formula  symmetry  case  theory  remark  result  observed
ZnPTe₃  C2/m, #12  isolated sheet, layer count 2  PBE+D2  -  ionization potential 4.76 eV  -
Ta₂Si₃C₅  P3m1, #156  boron atom occupying a carbon lattice site (BC) (site 5 of 5), dopant: B, 20%  PBE  doubtful  density of states within about 0.4 eV of the Fermi level 0.289 states/eV per atom  -
(100) Si₃C₂Ge surface  I-4m2, #119  film 9.8 angstroms in thickness  LDA  doubtful: it includes the strain energy of another functional's geometry  surface energy 1.39 J/m2  -
hafnium tantalum silicide HfTaSi  Amm2, #38  yttrium atom occupying a hafnium lattice site (YHf) (next to 6 Si and 4 Ta), dopant: Y, 12.5%  PBE  -  lattice constant a 4.485 Å; lattice constant b 3.540 Å; lattice constant c 13.46 Å; mean distance from the doped site to its 10 nearest neighbours 2.964 Å; change in volume per atom 1.349 %  -
nickel monoaluminide  -  film with its surfaces parallel to the (110) planes, ~8 Å thick  LDA  -  density of states within about 0.2 eV of the Fermi level 0.517 states/eV per atom  -
magnesium zinc oxide Mg₂ZnO₃  P-3m1, #164  (10-10) face, film 5.2 angstroms in thickness  HSE06@PBE  -  electron affinity 4.06 eV  -
titanium palladium silicide TiPdSi₂  P2₁/m, #11  -  PET-OMAD-S (machine-learned potential)  doubtful: it relaxed to a cell whose proportions differ from the given one's by over 8%; without LO-TO splitting  highest zone-center phonon 432 cm-1  -
zirconium platinum selenide ZrPtSe₄  P2/m, #10  -  PBE+D3(BJ)  -  lattice constant a 5.888 Å; lattice constant b 3.754 Å; lattice constant c 6.034 Å; density 7.507 g/cm³; mean distance to the nearest neighbour 2.584 Å; mean distance from Zr to its 6 nearest neighbours 2.680 Å  -
Ti2CN  Pmmn  (100) surface, 9.0 Å film  optB88-vdW  -  density of states within about 0.2 eV of the Fermi level 0.433 states/eV per atom  -
(110) intermetallic InAl₃ surface  Pmmm, #47  film 4.8 angstroms in thickness  PBE  doubtful  density of states within about 0.2 eV of the Fermi level 0.545 states/eV per atom  -
(11-20) zinc silicon nitride surface  R-3m, #166  film 5.7 angstroms in thickness  PBE  -  ionization potential 5.39 eV  -
ZrNi4Sn  F-43m  Ga substituting for Sn, 1 in 4  r2SCAN  -  density of states within about 0.4 eV of the Fermi level 0.826 states/eV per atom  -
WSSe  P-6m2, #187  neutral vacancy on the selenium sublattice (VSe), pure-element reservoirs, 24-atom supercell  r2SCAN  doubtful: it includes the strain energy of another functional's geometry  formation energy 2.66 eV  -
(010) intermetallic AuCu₃Sn₄ surface  C2/m, #12  film 4.2 angstroms in thickness  PBEsol  -  mean distance to the nearest neighbour 2.550 Å; distance between the film's outermost nuclei 2.820 Å; shortest distance between two atoms 2.535 Å  -
(001) anti-rutile dititanium nitride surface  -  film 7.5 angstroms in thickness  r2SCAN+rVV10  -  density of states within about 0.2 eV of the Fermi level 0.836 states/eV per atom  -
beta-silicon nitride  P6₃/m, #176  -  PBE+D3(BJ)  -  calculated smallest direct gap 4.511 eV  Si3N4 (γ, spinel, Fd-3m): band gap = 5.05 eV (direct)
CuMnAs  P4/nmm  (100) surface, 7.1 Å film  PBEsol  not the ground state  surface energy 1.13 J/m2  -
(001) rutile molybdenum dioxide surface  P4₂/mnm, #136  film 4.8 angstroms in thickness  PBE  -  density of states within about 0.2 eV of the Fermi level 0.348 states/eV per atom  -
HfSTe  P-6m2, #187  neutral vacancy on the tellurium sublattice (VTe), 24-atom supercell  PBE+D3(BJ)  -  density of states within about 0.4 eV of the Fermi level 0.561 states/eV per atom  -
SnGeS₂Se₂  Pm, #6  isolated sheet, 1 monolayer  PBE+D3(BJ)  doubtful  ionization potential 5.76 eV  -
PdPt₃GeSi₃  Pm, #6  -  PET-OMat-S (machine-learned potential)  -  formation energy -0.59 eV/atom  -
(110) Ni₂LaSiGe surface  I4mm, #107  film 6.2 angstroms in thickness  LDA  -  density of states within about 0.2 eV of the Fermi level 0.670 states/eV per atom  -
Ga5AlAs6  P3m1  Pb substituting for Ga (site 5 of 5), 1 in 15  PBE  -  substitution energy 1.44 eV  -
B33 ZrNi  Cmcm  (110) surface, 12.5 Å film  PBE  -  mean distance to the nearest neighbour 2.608 Å; distance between the film's outermost nuclei 11.26 Å; shortest distance between two atoms 2.545 Å  -